* Ruddlesden-Popper Sr4Ti3O10, (001) film clamped to the lattice of SrMoO3, space group Aea2, the ideal Ruddlesden-Popper cell's axes a ≤ b: r2SCAN+rVV10 (remark: this method missed its lab check; the cell is polar, so this may be a frozen ferroelectric's response; its symmetry isn't settled; r2SCAN+rVV10 missed a lab check of how strain shifts anatase's soft mode) soft-mode frequency along a 101 cm-1, soft-mode frequency along b 101 cm-1, soft-mode frequency along c 180 cm-1, soft-mode share of the ionic permittivity along a 0.56, soft-mode share of the ionic permittivity along b 0.56, soft-mode share of the ionic permittivity along c 0.27